Calculated properties

DFT-PBEsol gives the band of the antisymmetric Hf-Cl stretch of Cl bonded to Hf (mixed with the antisymmetric In-O stretch of O bonded to Hf and three In; the higher in wavenumber of 2 such; one mode per cell) at the reacting site after the step O-H* + HfCl4 → O-HfCl3* + HCl on hydroxyl-bearing (111) face of In₂O₃ (bixbyite structure) with 3.4 OH per nm² in bridging sites (lateral cell size 1.8 nm²) (remark: not checked against measurements; the product may have lower forms; less sure, as it couples to atoms that were held) a surface-normal component of the infrared intensity per cell of 2.1 km/mol.
HSE06 (relaxed in HSE06) predicts that interstitial F in a-InGaZnO₄ cooled at a rate of 270 K ps⁻¹ (site where it relaxes to a fluoride ion in the -1 charge state, F coordinated to Ga (1.97 Å) and In (2.18 Å), Fermi level at the CBM, relative to ½F₂) (remark: a learned potential made the glass; not checked against measurements; one site in one model) has an E_form, charge state -1 of -3.32 eV.
rev-vdW-DF2//r2SCAN+rVV10 predicts that the reaction La* + en(g) → La(en)* (en = ethylenediamine) at a top La atom (originally bonded to 8 Cl) on (101̄0)-oriented LaCl₃ surface (lateral cell area of 1.96 nm²) (remark: not checked against measurements) has a ΔE of ligand uptake of -1.81 eV.
r2SCAN on HSE06 geometries gives Au_{Zr} in m-zirconium dioxide (charge -2, spin 1/2, about C1 symmetry, nucleus: O with 4 Zr at 2.11 to 2.28 Å, 4.49 Å from the atom with the most spin) a ¹⁷O quadrupole coupling constant of -0.73 MHz and a spin-up minus spin-down electron count in the atom's Voronoi cell of 0.011 electrons.
binary-encounter-Bethe (BEB) theory on G0W0 levels//ωB97X-D3(BJ) gives gaseous NsBu2 (name: di-sec-butylaminyl radical) (remark: not checked against measurements) a total electron ionization cross section at 10 eV of 0.0942 Å², a total electron ionization cross section at 12 eV of 0.528 Å², a total electron ionization cross section at 15 eV of 2.90 Å², a total electron ionization cross section at 20 eV of 8.70 Å², a total electron ionization cross section at 30 eV of 17.3 Å² and a total electron ionization cross section at 50 eV of 24.2 Å².
HSE06 on r2SCAN geometries predicts that an O atom (bonded to 1 In and 2 Ga; 2.31 Å from the defect) at an O vacancy holding one H (charge -1; as H on metal; the missing O was bonded to 1 In and 2 Ga; nearest metals Ga at 1.9 Å, In at 2.0 Å, Ga at 2.5 Å, Zn at 2.7 Å and In at 3.1 Å) in amorphous In-Ga-Zn-O (In:Ga:Zn = 1:2:1) (remark: such values missed their lab check; a learned potential made the glass; metals trap two of the electrons, and in HSE06 such forms are almost never as stable as charge +1; includes a lasting rearrangement of the glass) has a ¹⁷O quadrupole coupling C_Q (eQV_zz/h) of 6.49 MHz.
r2SCAN molecular dynamics gives a PKA on the Ga sublattice of InGaAs₂ (CuAu-ordered zinc blende, PKA bonded to 4 As, 144-atom supercell, 0 K, recoil along [-0.61 -1 0.69], 12° from the nearest bond direction, impact parameter 0.5 Å to the As atom 2.4 Å ahead, single trajectory at E_PKA = 15.7 eV) a distance between the recoiling atom and its original site 58.98 fs into the recoil of 1.34 Å, a distance between the recoiling atom and its original site 87.72 fs into the recoil of 1.51 Å, a distance between the recoiling atom and its original site 132.87 fs into the recoil of 1.66 Å, a distance between the recoiling atom and its original site 192.89 fs into the recoil of 1.56 Å, a distance between the recoiling atom and its original site 290.39 fs into the recoil of 0.99 Å and a distance between the recoiling atom and its original site 440.39 fs into the recoil of 0.61 Å.
DLPNO-CCSD(T)/CBS//B3LYP-D4 plus ωB97M-V/SMD solvation gives Si–O bond cleavage in SiF₃-OSiH₃ (a cluster model of SiO₂) by F⁻ in aqueous solution (1 explicit waters added, 1 mol/L etchant, associative (A) path, not the lowest-lying path found) (remark: this method missed its lab check; rough, as a constrained structure stands in for a saddle; with so few waters the barrier may be far off) a maximum Gibbs energy rise from the reactants or any minimum to a later transition state at 25 °C of 84.4 kJ mol⁻¹.